{"compound": "orthorhombic La-Pd-Ga compound La₂Pd₂Ga", "space_group": "Immm, orthorhombic", "method": "r2SCAN", "PDOS(E_F) of lanthanum 5d orbitals per eV per atom of La": 0.75, "PDOS(E_F) of lanthanum 4f orbitals per eV per atom of La": 0.11, "PDOS(E_F) of palladium 4d orbitals per eV per atom of Pd": 0.20, "PDOS(E_F) of gallium 4s orbitals per eV per atom of Ga": 0.022, "PDOS(E_F) of gallium 4p orbitals per eV per atom of Ga": 0.84}
{"compound": "orthorhombic Ca₂GaSi₃ (calcium gallium silicide)", "space_group": "Imm2, orthorhombic", "method": "r2SCAN", "λ_dip (reflectance) [nm]": 530, "minimum reflectance of the dip [%]": 39}
{"compound": "hexagonal Lu₂NS", "space_group": "P6₃/mmc, hexagonal", "method": "r2SCAN", "CIELAB lightness": 63, "color coordinate a*": 0.00, "CIELAB b*": 7, "C*_ab": 7}
{"compound": "monoclinic Na₂Al₂Sb₃ (sodium aluminum antimonide)", "space_group": "P2₁/c, monoclinic", "method": "r2SCAN+rVV10", "avg. Bader charge (Na) [e]": 0.84, "avg. Bader charge (Al) [e]": 1.68, "avg. Bader charge (Sb) [e]": -1.68}